DFT results

Compound, System, Method, Remark, "Interfacial Sc–Mo contact density (Sc in the film, Mo in the electrode) [per nm²]", Shortest distance from a film scandium atom to an electrode molybdenum atom [Å], "Average Sc–Mo contact length (Sc in the film, Mo in the electrode) [Å]"
"short-circuited metal-insulator-metal stack (metal: Mo(110), insulator: wurtzite Al0.67Sc0.33N(0001))", "8 cation planes thick, ordered alloy with zigzag chains of the rarer cation, bcc Mo strained to fit the film, single domain, with 1/3 F added for each outermost cation at its top interface, polarized away from the top interface, at the interface that the polarization points toward", r²SCAN+rVV10, not checked against measurements; an interface reacted, 15.7, 2.77, 3.43